Relaxed structures from a DFT study of these cases:
- a Si vacancy with added 2 H near the interface of pseudomorphic Si0.75Ge0.25 on Si(001)
- a Si vacancy near the interface of pseudomorphic Si0.75Ge0.25 on Si(001)

They can include metastable forms and reference structures, such as a clean host or a free molecule. Learned potentials proposed many of the starting structures, and made any amorphous part.

A periodic cell (Ge30H2Si209, charge -2), relaxed in r2SCAN:
241
Lattice="12.174 0 0 0 12.174 0 0 0 32.9198" pbc="T T T"
Si 7.918 0.596 0.692
Si 11.569 1.85 0.699
Si 3.043 3.028 0.716
Si 6.684 4.282 0.697
Ge 10.348 5.474 0.719
Si 1.833 6.68 0.712
Si 5.475 7.92 0.71
Ge 9.126 9.131 0.72
Ge 0.635 10.306 0.697
Si 4.275 11.56 0.719
Ge 0.02 0.022 2.095
Si 3.668 1.21 2.085
Ge 7.316 2.439 2.092
Si 10.976 3.632 2.11
Si 2.414 4.848 2.067
Si 6.111 6.105 2.063
Si 9.757 7.306 2.128
Si 1.236 8.474 2.112
Si 4.864 9.732 2.093
Si 8.478 10.976 2.093
Ge 4.255 5.492 3.449
Si 7.918 6.706 3.446
Si 1.875 0.602 3.473
Si 5.476 1.791 3.47
Si 9.172 3.026 3.483
Si 0.61 4.274 3.466
Si 11.589 7.891 3.483
Si 3.047 9.124 3.47
Si 6.679 10.344 3.468
Ge 10.313 11.563 3.502
Si 7.304 8.51 4.803
Si 10.983 9.706 4.838
Si 2.471 10.959 4.827
Si 6.095 12.166 4.846
Si 9.731 1.24 4.898
Ge 1.227 2.432 4.87
Ge 4.879 3.621 4.887
Ge 8.54 4.874 4.863
Si 0.015 6.075 4.867
Si 3.623 7.313 4.854
Si 7.9 0.63 6.225
Si 1.832 6.68 6.239
Ge 5.49 7.878 6.223
Ge 9.148 9.075 6.212
Ge 0.633 10.354 6.236
Si 4.267 11.586 6.202
Si 11.556 1.816 6.267
Si 3.04 3.05 6.298
Si 6.715 4.249 6.274
Si 10.391 5.464 6.261
Si 0.01 0.02 7.648
Si 3.655 1.198 7.605
Si 7.313 2.427 7.62
Si 10.985 3.641 7.629
Si 2.449 4.883 7.645
Si 6.093 6.046 7.643
Si 9.73 7.246 7.634
Si 1.236 8.495 7.608
Ge 4.887 9.774 7.627
Ge 8.542 10.966 7.625
Si 1.844 0.615 8.998
Si 5.475 1.809 8.957
Si 9.158 3.013 8.975
Si 0.625 4.268 9.012
Si 4.275 5.459 9.019
Si 7.911 6.663 8.995
Ge 11.571 7.911 9.011
Ge 3.039 9.094 9.049
Si 6.727 10.324 9.023
Si 10.386 11.567 9.027
Si 4.86 3.596 10.333
Si 8.53 4.825 10.315
Ge 6.122 0.004 10.382
Si 9.737 1.204 10.371
Si 1.26 2.447 10.364
Si 0.047 6.081 10.403
Ge 7.28 8.487 10.436
Si 10.966 9.759 10.419
Si 2.401 10.971 10.379
Ge 3.808 7.274 10.525
Si 6.723 4.145 11.631
Ge 11.592 1.8 11.749
Ge 10.32 5.53 11.745
Si 7.955 0.614 11.794
Si 3.055 3.052 11.761
Si 1.853 6.686 11.787
Si 9.15 9.149 11.771
Si 0.624 10.341 11.772
Ge 4.234 11.556 11.783
Si 5.685 7.678 12.035
H 6.322 5.384 12.352
Si 3.608 1.234 13.145
Si 7.318 2.443 13.124
Si 2.427 4.86 13.148
Si 1.254 8.523 13.13
Ge 10.933 3.663 13.171
Si 9.647 7.338 13.17
Ge 4.927 9.66 13.151
Si 8.529 10.954 13.151
Si 0.009 12.134 13.162
H 5.369 5.851 13.898
Si 7.704 6.74 14.35
Si 1.823 0.577 14.518
Ge 5.462 1.844 14.526
Si 9.062 3.116 14.539
Si 0.624 4.259 14.514
Ge 11.541 7.952 14.484
Si 3.046 9.112 14.537
Si 10.345 11.569 14.514
Si 4.146 5.445 14.636
Si 6.724 10.365 14.557
Si 8.445 4.999 15.813
Ge 9.7 1.249 15.894
Ge 1.213 2.421 15.914
Ge 12.163 6.082 15.918
Si 3.616 7.314 15.943
Si 7.324 8.503 15.861
Si 10.935 9.773 15.913
Si 2.431 10.939 15.892
Si 6.083 12.165 15.916
Si 4.838 3.658 15.963
Si 6.699 4.299 17.247
Si 5.489 7.927 17.244
Si 7.873 0.612 17.299
Si 11.537 1.839 17.307
Si 3.047 3.034 17.323
Si 10.272 5.464 17.251
Si 1.82 6.715 17.319
Si 9.105 9.143 17.259
Si 0.598 10.362 17.265
Si 4.248 11.56 17.264
Si 12.16 0.005 18.642
Si 7.294 2.467 18.624
Si 10.931 3.675 18.643
Si 6.074 6.104 18.624
Si 9.724 7.312 18.616
Si 4.865 9.736 18.624
Si 8.512 10.958 18.641
Si 3.646 1.2 18.654
Si 2.425 4.875 18.66
Si 1.197 8.543 18.651
Si 1.813 0.608 20.008
Si 5.477 1.838 19.997
Si 9.116 3.051 20.003
Si 0.591 4.266 20.007
Si 4.258 5.49 20.003
Si 7.902 6.708 19.988
Si 11.541 7.919 19.995
Si 3.039 9.14 19.998
Si 6.684 10.352 19.998
Si 10.336 11.57 20.006
Si 6.084 0.009 21.358
Si 9.731 1.226 21.362
Si 1.209 2.44 21.365
Si 4.862 3.66 21.362
Si 8.509 4.882 21.357
Si 12.161 6.097 21.36
Si 3.643 7.313 21.363
Si 7.294 8.527 21.36
Si 10.941 9.742 21.364
Si 2.427 10.959 21.367
Si 7.908 0.612 22.724
Si 11.556 1.832 22.724
Si 3.038 3.048 22.723
Si 6.689 4.267 22.723
Si 10.337 5.484 22.721
Si 1.816 6.703 22.721
Si 5.471 7.918 22.723
Si 9.118 9.135 22.727
Si 0.598 10.347 22.724
Si 4.256 11.574 22.721
Si 12.167 0.004 24.083
Si 3.649 1.224 24.086
Si 7.3 2.439 24.083
Si 10.949 3.659 24.086
Si 2.427 4.875 24.081
Si 6.08 6.091 24.086
Si 9.732 7.308 24.086
Si 1.21 8.525 24.088
Si 4.865 9.746 24.082
Si 8.515 10.961 24.089
Si 1.82 0.614 25.444
Si 5.476 1.827 25.447
Si 9.125 3.045 25.447
Si 0.603 4.266 25.446
Si 4.254 5.481 25.444
Si 7.909 6.696 25.448
Si 11.558 7.915 25.45
Si 3.039 9.136 25.444
Si 6.689 10.35 25.448
Si 10.343 11.569 25.449
Si 6.083 0.002 26.811
Si 9.736 1.221 26.812
Si 1.213 2.44 26.807
Si 4.867 3.654 26.805
Si 8.516 4.868 26.809
Si 12.171 6.089 26.81
Si 3.648 7.308 26.804
Si 7.303 8.523 26.807
Si 10.953 9.742 26.81
Si 2.433 10.962 26.805
Si 7.909 0.608 28.171
Si 11.565 1.83 28.172
Si 3.043 3.046 28.167
Si 6.69 4.258 28.171
Si 10.344 5.474 28.169
Si 1.826 6.7 28.169
Si 5.477 7.91 28.165
Si 9.128 9.133 28.171
Si 0.61 10.35 28.168
Si 4.257 11.568 28.172
Si 0.005 0.002 29.53
Si 3.651 1.223 29.534
Si 7.299 2.431 29.535
Si 10.956 3.653 29.54
Si 2.437 4.873 29.529
Si 6.079 6.084 29.53
Si 9.734 7.301 29.527
Si 1.221 8.526 29.532
Si 4.873 9.736 29.524
Si 8.522 10.96 29.536
Si 1.829 0.608 30.897
Si 5.474 1.826 30.903
Si 9.125 3.038 30.897
Si 0.617 4.263 30.893
Si 4.258 5.478 30.901
Si 7.905 6.694 30.887
Si 11.564 7.907 30.881
Si 3.055 9.124 30.891
Si 6.693 10.347 30.891
Si 10.354 11.571 30.89
Si 8.498 4.865 32.243
Si 0.021 6.095 32.248
Si 7.28 8.513 32.246
Si 10.957 9.733 32.226
Si 2.477 10.959 32.244
Si 9.746 1.216 32.265
Si 1.223 2.436 32.259
Si 4.861 3.651 32.268
Si 3.653 7.302 32.269
Si 6.089 12.17 32.261

A periodic cell (Ge30H2Si209, charge -2), relaxed in r2SCAN:
241
Lattice="12.174 0 0 0 12.174 0 0 0 32.9198" pbc="T T T"
Si 7.918 0.598 0.693
Si 11.569 1.853 0.699
Si 3.043 3.031 0.716
Si 6.685 4.285 0.697
Ge 10.349 5.476 0.72
Si 1.833 6.682 0.712
Si 5.476 7.923 0.71
Ge 9.127 9.133 0.72
Ge 0.635 10.308 0.697
Si 4.276 11.562 0.72
Ge 0.021 0.025 2.096
Si 3.668 1.212 2.085
Ge 7.317 2.442 2.092
Si 10.976 3.634 2.11
Si 2.414 4.85 2.067
Si 6.112 6.107 2.063
Si 9.758 7.308 2.128
Si 1.237 8.476 2.112
Si 4.865 9.735 2.093
Si 8.478 10.978 2.093
Ge 4.256 5.494 3.449
Si 7.918 6.708 3.446
Si 1.875 0.604 3.474
Si 5.476 1.793 3.471
Si 9.172 3.029 3.484
Si 0.611 4.276 3.466
Si 11.589 7.893 3.484
Si 3.048 9.126 3.47
Si 6.68 10.346 3.468
Ge 10.314 11.565 3.503
Si 7.305 8.512 4.804
Si 10.984 9.708 4.838
Si 2.472 10.961 4.827
Si 6.096 12.168 4.846
Si 9.732 1.242 4.899
Ge 1.228 2.434 4.87
Ge 4.879 3.623 4.888
Ge 8.541 4.876 4.863
Si 0.016 6.078 4.867
Si 3.624 7.316 4.854
Si 7.9 0.631 6.226
Si 1.833 6.682 6.239
Ge 5.491 7.88 6.223
Ge 9.148 9.077 6.212
Ge 0.634 10.356 6.236
Si 4.268 11.589 6.203
Si 11.556 1.818 6.267
Si 3.041 3.052 6.298
Si 6.716 4.251 6.275
Si 10.392 5.466 6.261
Si 0.011 0.022 7.649
Si 3.656 1.2 7.605
Si 7.314 2.429 7.621
Si 10.986 3.643 7.629
Si 2.45 4.885 7.646
Si 6.094 6.048 7.644
Si 9.731 7.248 7.634
Si 1.237 8.497 7.609
Ge 4.888 9.776 7.627
Ge 8.542 10.968 7.625
Si 1.845 0.617 8.998
Si 5.475 1.812 8.958
Si 9.158 3.015 8.975
Si 0.626 4.27 9.012
Si 4.276 5.461 9.02
Si 7.911 6.665 8.995
Ge 11.571 7.914 9.011
Ge 3.04 9.096 9.05
Si 6.727 10.325 9.024
Si 10.386 11.568 9.027
Si 4.861 3.598 10.334
Si 8.531 4.827 10.315
Ge 6.122 0.006 10.382
Si 9.738 1.206 10.371
Si 1.261 2.449 10.364
Si 0.047 6.083 10.403
Ge 7.28 8.488 10.437
Si 10.967 9.761 10.419
Si 2.402 10.973 10.379
Ge 3.809 7.276 10.526
Si 6.724 4.148 11.631
Ge 11.592 1.802 11.748
Ge 10.321 5.532 11.744
Si 7.955 0.616 11.793
Si 3.055 3.054 11.761
Si 1.853 6.688 11.787
Si 9.15 9.151 11.771
Si 0.624 10.343 11.772
Ge 4.234 11.558 11.783
Si 5.686 7.679 12.038
H 6.322 5.387 12.353
Si 3.608 1.236 13.145
Si 7.318 2.446 13.123
Si 2.426 4.862 13.148
Si 1.253 8.525 13.13
Ge 10.932 3.665 13.171
Si 9.647 7.34 13.17
Ge 4.927 9.661 13.151
Si 8.529 10.956 13.151
Si 0.009 12.136 13.162
H 5.37 5.848 13.896
Si 7.702 6.743 14.348
Si 1.823 0.579 14.518
Ge 5.462 1.846 14.525
Si 9.062 3.119 14.538
Si 0.623 4.26 14.515
Ge 11.54 7.954 14.483
Si 3.046 9.114 14.537
Si 10.345 11.571 14.514
Si 4.146 5.446 14.635
Si 6.723 10.368 14.557
Si 8.444 5.003 15.811
Ge 9.699 1.251 15.894
Ge 1.213 2.423 15.915
Ge 12.162 6.084 15.918
Si 3.616 7.316 15.941
Si 7.323 8.505 15.86
Si 10.935 9.775 15.913
Si 2.43 10.941 15.892
Si 6.082 12.167 15.916
Si 4.837 3.66 15.963
Si 6.699 4.301 17.247
Si 10.27 5.467 17.25
Si 5.488 7.929 17.244
Si 7.872 0.615 17.298
Si 11.536 1.841 17.307
Si 3.046 3.036 17.323
Si 1.82 6.716 17.318
Si 9.104 9.145 17.258
Si 0.597 10.364 17.265
Si 4.247 11.562 17.264
Si 12.16 0.007 18.642
Si 7.293 2.47 18.624
Si 10.93 3.677 18.643
Si 6.073 6.107 18.624
Si 9.723 7.314 18.615
Si 4.865 9.739 18.624
Si 8.511 10.96 18.641
Si 3.645 1.202 18.654
Si 2.424 4.876 18.659
Si 1.197 8.545 18.651
Si 1.812 0.61 20.008
Si 5.476 1.841 19.997
Si 9.115 3.053 20.003
Si 0.59 4.268 20.006
Si 4.257 5.492 20.003
Si 7.901 6.71 19.988
Si 11.54 7.921 19.994
Si 3.038 9.143 19.997
Si 6.683 10.354 19.997
Si 10.335 11.572 20.005
Si 6.084 0.011 21.358
Si 9.731 1.228 21.362
Si 1.208 2.443 21.365
Si 4.862 3.662 21.362
Si 8.508 4.884 21.357
Si 12.161 6.099 21.36
Si 3.642 7.315 21.362
Si 7.293 8.529 21.36
Si 10.941 9.744 21.364
Si 2.426 10.961 21.367
Si 7.907 0.614 22.724
Si 11.556 1.835 22.724
Si 3.037 3.05 22.723
Si 6.688 4.269 22.723
Si 10.336 5.487 22.721
Si 1.815 6.705 22.721
Si 5.47 7.92 22.723
Si 9.117 9.137 22.726
Si 0.598 10.35 22.724
Si 4.255 11.577 22.721
Si 12.166 0.007 24.083
Si 3.648 1.226 24.086
Si 7.299 2.441 24.083
Si 10.948 3.662 24.086
Si 2.427 4.878 24.081
Si 6.08 6.094 24.086
Si 9.732 7.31 24.086
Si 1.209 8.528 24.088
Si 4.864 9.749 24.081
Si 8.514 10.964 24.089
Si 1.82 0.616 25.444
Si 5.476 1.83 25.446
Si 9.125 3.047 25.447
Si 0.603 4.269 25.446
Si 4.254 5.484 25.444
Si 7.908 6.698 25.448
Si 11.558 7.918 25.449
Si 3.039 9.138 25.444
Si 6.689 10.353 25.448
Si 10.343 11.571 25.449
Si 6.083 0.005 26.811
Si 9.736 1.223 26.812
Si 1.213 2.443 26.807
Si 4.867 3.656 26.805
Si 8.516 4.871 26.809
Si 12.171 6.092 26.81
Si 3.648 7.311 26.804
Si 7.303 8.526 26.807
Si 10.953 9.745 26.81
Si 2.433 10.965 26.805
Si 7.909 0.61 28.171
Si 11.565 1.833 28.172
Si 3.043 3.048 28.167
Si 6.69 4.26 28.171
Si 10.344 5.476 28.169
Si 1.826 6.702 28.169
Si 5.477 7.913 28.165
Si 9.128 9.135 28.171
Si 0.61 10.353 28.168
Si 4.257 11.57 28.172
Si 0.005 0.005 29.53
Si 3.651 1.225 29.534
Si 7.299 2.434 29.535
Si 10.956 3.656 29.54
Si 2.437 4.876 29.529
Si 6.079 6.087 29.53
Si 9.734 7.303 29.527
Si 1.221 8.529 29.532
Si 4.873 9.739 29.524
Si 8.522 10.962 29.536
Si 1.83 0.611 30.897
Si 5.475 1.828 30.903
Si 9.126 3.04 30.897
Si 0.617 4.265 30.893
Si 4.258 5.48 30.901
Si 7.905 6.697 30.887
Si 11.564 7.91 30.881
Si 3.055 9.127 30.891
Si 6.693 10.35 30.891
Si 10.354 11.574 30.89
Si 8.498 4.867 32.243
Si 0.022 6.097 32.248
Si 7.28 8.515 32.246
Si 10.958 9.736 32.226
Si 2.477 10.961 32.244
Si 9.746 1.219 32.265
Si 1.224 2.438 32.259
Si 4.861 3.654 32.269
Si 3.653 7.305 32.27
Si 6.089 12.172 32.261

A periodic cell (Ge30H2Si209, charge -2), relaxed in r2SCAN:
241
Lattice="12.174 0 0 0 12.174 0 0 0 32.9198" pbc="T T T"
Si 7.916 0.604 0.688
Si 11.564 1.86 0.691
Si 3.039 3.036 0.709
Si 6.68 4.291 0.691
Ge 10.342 5.48 0.715
Si 1.828 6.687 0.709
Si 5.469 7.931 0.708
Ge 9.12 9.141 0.713
Ge 0.627 10.314 0.689
Si 4.271 11.569 0.712
Ge 0.013 0.03 2.085
Si 3.663 1.217 2.076
Ge 7.31 2.447 2.084
Si 10.968 3.637 2.104
Si 2.41 4.853 2.06
Si 6.105 6.112 2.057
Si 9.747 7.314 2.119
Si 1.228 8.483 2.104
Si 4.855 9.744 2.089
Si 8.473 10.983 2.09
Ge 4.25 5.499 3.441
Si 7.91 6.714 3.441
Si 1.87 0.607 3.461
Si 5.47 1.799 3.462
Si 9.165 3.034 3.478
Si 0.606 4.275 3.454
Si 11.578 7.9 3.473
Si 3.036 9.137 3.465
Si 6.671 10.357 3.462
Ge 10.309 11.574 3.498
Si 6.088 0.006 4.843
Si 0.006 6.08 4.846
Si 3.614 7.324 4.842
Si 7.294 8.521 4.794
Si 10.976 9.715 4.83
Si 2.465 10.972 4.827
Si 9.721 1.248 4.895
Ge 1.213 2.429 4.857
Ge 4.87 3.626 4.878
Ge 8.532 4.88 4.856
Si 7.887 0.645 6.228
Si 10.391 5.466 6.243
Si 1.819 6.687 6.218
Ge 5.48 7.888 6.212
Ge 9.138 9.091 6.201
Ge 0.621 10.368 6.232
Si 4.26 11.611 6.202
Si 11.543 1.827 6.264
Si 3.026 3.044 6.276
Si 6.706 4.255 6.266
Si 12.173 0.033 7.65
Si 3.656 1.223 7.614
Si 7.299 2.44 7.629
Si 10.964 3.648 7.628
Si 2.422 4.876 7.607
Si 6.08 6.054 7.629
Si 9.73 7.253 7.602
Si 1.219 8.497 7.59
Ge 4.883 9.787 7.612
Ge 8.532 10.98 7.623
Si 1.839 0.627 8.994
Si 5.464 1.856 8.989
Si 9.133 3.045 8.987
Si 0.614 4.269 8.994
Si 4.244 5.438 8.971
Si 7.923 6.658 8.954
Ge 11.556 7.918 8.996
Ge 3.018 9.119 9.018
Si 6.716 10.344 9.019
Si 10.369 11.586 9.031
Si 8.45 4.842 10.336
Ge 6.114 0.028 10.382
Si 9.714 1.228 10.37
Si 1.259 2.457 10.357
Si 4.898 3.664 10.376
Si 0.024 6.078 10.383
Ge 3.726 7.255 10.43
Ge 7.275 8.463 10.387
Si 10.948 9.764 10.408
Si 2.395 10.977 10.377
Ge 11.584 1.81 11.738
Si 3.064 3.051 11.743
Si 6.608 4.526 11.733
Ge 10.294 5.52 11.71
Si 7.917 0.703 11.805
Si 1.827 6.674 11.772
Si 9.116 9.174 11.757
Si 0.612 10.341 11.761
Ge 4.25 11.507 11.784
Si 5.633 7.502 11.856
Si 7.257 2.618 13.049
Si 3.624 1.219 13.123
Si 2.394 4.846 13.14
Si 9.727 7.366 13.128
Si 1.268 8.526 13.115
Ge 4.944 9.528 13.115
Si 8.515 11.002 13.132
Si 0.008 12.141 13.148
Ge 10.918 3.673 13.163
H 5.179 5.954 13.701
H 6.883 6.391 13.773
Si 1.832 0.579 14.498
Ge 5.481 1.864 14.486
Si 9.044 3.099 14.505
Si 0.603 4.254 14.51
Ge 11.58 7.966 14.494
Si 3.056 9.108 14.528
Si 6.718 10.35 14.516
Si 10.344 11.567 14.498
Si 4.11 5.467 14.612
Si 8.032 6.769 14.624
Ge 9.699 1.242 15.875
Ge 1.223 2.421 15.901
Si 4.855 3.676 15.925
Si 8.539 4.895 15.931
Ge 0.014 6.083 15.921
Si 3.612 7.32 15.945
Si 7.331 8.574 15.935
Si 10.948 9.786 15.91
Si 2.44 10.944 15.875
Si 6.083 12.166 15.871
Si 4.257 11.572 17.242
Si 7.871 0.603 17.276
Si 11.543 1.837 17.291
Si 3.063 3.053 17.298
Si 6.691 4.292 17.267
Si 10.34 5.473 17.311
Si 1.833 6.721 17.332
Si 5.482 7.929 17.258
Si 9.144 9.165 17.296
Si 0.612 10.372 17.259
Si 12.167 0.01 18.637
Si 3.654 1.213 18.634
Si 7.291 2.45 18.624
Si 6.084 6.11 18.636
Si 9.739 7.321 18.645
Si 4.864 9.754 18.622
Si 10.958 3.656 18.661
Si 2.437 4.875 18.659
Si 1.202 8.554 18.652
Si 8.518 10.979 18.653
Si 1.822 0.619 19.997
Si 5.476 1.835 19.997
Si 9.117 3.049 19.999
Si 0.61 4.269 20.016
Si 4.265 5.493 20.007
Si 7.909 6.713 20.001
Si 11.559 7.931 20.011
Si 3.042 9.152 19.997
Si 6.686 10.358 19.997
Si 10.346 11.582 20.009
Si 6.086 0.011 21.36
Si 9.734 1.231 21.368
Si 1.218 2.44 21.367
Si 4.869 3.661 21.362
Si 8.517 4.881 21.358
Si 12.173 6.101 21.367
Si 3.649 7.321 21.359
Si 7.296 8.535 21.364
Si 10.948 9.754 21.37
Si 2.431 10.971 21.363
Si 7.91 0.616 22.726
Si 11.563 1.837 22.726
Si 3.044 3.055 22.724
Si 6.695 4.269 22.723
Si 10.344 5.488 22.722
Si 1.826 6.71 22.724
Si 5.473 7.925 22.724
Si 9.122 9.143 22.727
Si 0.606 10.36 22.725
Si 4.259 11.58 22.722
Si 12.17 0.011 24.087
Si 3.651 1.229 24.086
Si 7.302 2.443 24.085
Si 10.955 3.663 24.086
Si 2.433 4.881 24.083
Si 6.084 6.096 24.083
Si 9.734 7.313 24.084
Si 1.214 8.534 24.086
Si 4.866 9.752 24.083
Si 8.517 10.966 24.091
Si 1.823 0.621 25.446
Si 5.476 1.835 25.446
Si 9.129 3.05 25.445
Si 0.608 4.273 25.446
Si 4.259 5.487 25.444
Si 7.91 6.703 25.445
Si 11.561 7.922 25.445
Si 3.041 9.143 25.445
Si 6.691 10.356 25.448
Si 10.345 11.575 25.45
Si 6.082 0.008 26.808
Si 9.737 1.227 26.811
Si 1.216 2.447 26.808
Si 4.867 3.661 26.805
Si 8.517 4.874 26.807
Si 12.17 6.097 26.808
Si 3.65 7.314 26.802
Si 7.303 8.529 26.806
Si 10.955 9.747 26.808
Si 2.432 10.969 26.806
Si 7.908 0.616 28.168
Si 11.565 1.838 28.171
Si 3.044 3.054 28.169
Si 6.691 4.265 28.169
Si 10.343 5.482 28.167
Si 1.826 6.707 28.165
Si 5.476 7.918 28.163
Si 9.129 9.139 28.168
Si 0.609 10.357 28.166
Si 4.257 11.575 28.17
Si 0.003 0.009 29.527
Si 3.651 1.228 29.533
Si 7.297 2.439 29.532
Si 10.954 3.66 29.536
Si 2.435 4.881 29.526
Si 6.077 6.091 29.527
Si 9.732 7.307 29.525
Si 1.22 8.532 29.527
Si 4.87 9.743 29.521
Si 8.52 10.965 29.529
Si 1.827 0.616 30.893
Si 5.475 1.833 30.901
Si 9.123 3.046 30.892
Si 0.615 4.271 30.889
Si 4.255 5.486 30.897
Si 7.901 6.702 30.884
Si 11.563 7.913 30.877
Si 3.052 9.132 30.889
Si 6.691 10.355 30.886
Si 10.35 11.579 30.884
Si 8.494 4.872 32.239
Si 0.017 6.102 32.245
Si 7.273 8.521 32.242
Si 10.951 9.741 32.219
Si 2.472 10.967 32.24
Si 6.088 0.001 32.257
Si 9.742 1.224 32.258
Si 1.219 2.444 32.253
Si 4.857 3.659 32.263
Si 3.649 7.31 32.267
